Computed values

compound & space group & case & method & remark & result & measured \\
\hline
SiS2 (silicon(IV) sulfide) & - & ultrathin sheet, bilayer, 180° twist, S on top of S & rVV10 & - & calculated smallest direct gap 1.812 eV & - \\
B2AsP & P-4m2 & 1 + 1 superlattice & MGGAC & - & calculated E_gap 1.69 eV & - \\
intermetallic Zr2FeZn & P4/mmm, No. 123 & - & LAK & - & optical reflectivity at a wavelength of 589 nm 46.32 %; optical constant n at 589 nm 3.166; optical extinction coefficient at a wavelength of 589 nm 2.497; optical constant n at 193 nm 1.413; optical extinction coefficient at a wavelength of 193 nm 2.297 & - \\
tin mercury selenide SnHgSe2 & - & ultrathin sheet, untwisted bilayer, Se facing a hollow of the other layer & EV93 & doubtful & VBM depth below vacuum 3.65 eV & - \\
YCoFeSi2 & I-4m2 & - & PET-OMat-S (machine-learned potential) & - & bulk modulus B 146 GPa & - \\
zinc silicide Zn2Si & Fm-3m, No. 225 & - & HSE06 hybrid DFT & - & E_form 0.13 eV/atom & - \\
CoRhPt4 & Cmmm & 1 + 1 superlattice & PET-OMat-S (machine-learned potential) & - & bulk modulus B 211 GPa & - \\
intermetallic Mo6AlPt & P-4m2, No. 115 & 2:2 superlattice & PET-MAD-S 1.6 (machine-learned potential) & - & bulk modulus B 210 GPa & - \\
lanthanum zirconium scandium silicide LaZrScSi & Amm2, No. 38 & 1:1 superlattice & HISS & - & density of states within about 0.4 eV of the Fermi energy 0.831 states/eV per atom & - \\
Sr2Mg2BiSb & I4mm & 1 + 1 superlattice & r2SCAN meta-GGA & - & E_form -0.80 eV/atom & - \\
intermetallic MoIrCo2 & Ama2, No. 40 & - & PBEsol+DMFT & - & maximum dynamically screened moment of a d shell in the paramagnetic state 0.391 μB; largest instantaneous d-shell magnetic moment 1.772 μB; effective mass enhancement 1.536 & - \\
scandium indium sulfide Sc2InS & P63/mmc, No. 194 & - & PBEsol+SOC & - & density of states within about 0.4 eV of the Fermi energy 0.551 states/eV per atom & - \\
Fe2Co2Ni3Pd3 & Pc & 2 + 2 superlattice & GGA-PBEsol & - & E_form 0.04 eV/atom & - \\
intermetallic LaScW2Fe2 & Pmna, No. 53 & 2:2 superlattice & GGA-PBEsol & - & ρ_calc 10.96 g cm⁻³; mean nearest-neighbour (NN) spacing 2.652 Å; a-axis lattice constant 5.454 Å; cell length b 10.58 Å; lattice parameter c 6.969 Å; average distance between Sc and its 16 nearest neighbours 3.056 Å & - \\
intermetallic AgRhCo & Pmm2, No. 25 & - & GGA-PBEsol & - & atomic volume 13.8 Å³ per atom & - \\
AgCsCuRbTe2 & P3m1, No. 156 & 1:1 superlattice & TASK & - & me* 0.16 mₑ & - \\
intermetallic Ba2Mg4CoPt & Amm2, No. 38 & 1:1 superlattice & GGA-PBEsol & - & atomic volume 25.2 Å³ per atom & - \\
Zr2C (dizirconium carbide) & P-3m1, No. 164 & - & HSEsol & - & density of states within about 0.4 eV of the Fermi energy 0.522 states/eV per atom & - \\
intermetallic V5Pd & P4/mmm, No. 123 & - & AM05 & - & density of states within about 0.4 eV of the Fermi energy 1.181 states/eV per atom & - \\
intermetallic AuAlSn & P42/mmc, No. 131 & 1:1 superlattice & SevenNet-l3i5 (machine-learned potential) & - & atomic volume 22.3 Å³ per atom & - \\
GeNi2SiY & P4/nmm, No. 129 & 1:1 superlattice & r2SCAN meta-GGA & - & atomic volume 15.2 Å³ per atom & - \\
intermetallic PdAu & R-3m, No. 166 & 4:4 superlattice & TPSS & - & density of states within about 0.4 eV of the Fermi energy 0.822 states/eV per atom & - \\
SnSe & P21/m & - & r2SCAN+rVV10 & - & directional harmonic mean hole mass ⟨1/mh*⟩⁻¹ 0.127 mₑ & SnSe (orthorhombic, distorted NaCl, Pnma): hole mass = 0.15 m_e \\
titanium aluminum boride TiAlB4 & P6/mmm, No. 191 & 1:1 superlattice & r2SCAN meta-GGA & - & ρ_calc 3.840 g cm⁻³; mean nearest-neighbour (NN) spacing 1.947 Å; a-axis lattice constant 2.990 Å; lattice parameter c 6.598 Å; average distance between Ti and its 12 nearest neighbours 2.406 Å; average distance between Al and its 12 nearest neighbours 2.369 Å & - \\
intermetallic Pt2Mg3Ag3 & R-3m, No. 166 & 1:1 superlattice & r2SCAN meta-GGA & - & atomic volume 16.7 Å³ per atom & - \\
ZnSe (zinc monoselenide) & - & - & GGA-PBEsol & - & calculated E_gap 1.23 eV & band gap = 2.6 eV (300 K) \\
MnAl2Ga & P63/mmc & - & PET-OMat-S (machine-learned potential) & - & atomic volume 15.1 Å³ per atom & - \\
intermetallic ScHfRuCo & P4mm, No. 99 & - & GGA-PBEsol & - & atomic volume 15.5 Å³ per atom & - \\
strontium magnesium hydride Sr2MgH6 & P-3m1, No. 164 & - & PET-OMat-S (machine-learned potential) & - & atomic volume 12.2 Å³ per atom & - \\
intermetallic NbTaCo3Ag & R3m, No. 160 & - & GGA-PBEsol & - & density of states within about 0.4 eV of the Fermi energy 1.432 states/eV per atom; largest normal-mode wavenumber at the simulation cell's Brillouin-zone center 383.7 cm⁻¹ & - \\
Cu2InAlS2TeSe & P1 & 2 + 2 superlattice & PET-MAD-S 1.6 (machine-learned potential) & - & atomic volume 22.6 Å³ per atom & - \\
Nb2W2C3 & C2/m & - & PET-MAD-S 1.6 (machine-learned potential) & - & Debye characteristic temperature from elastic data 473.1 K & - \\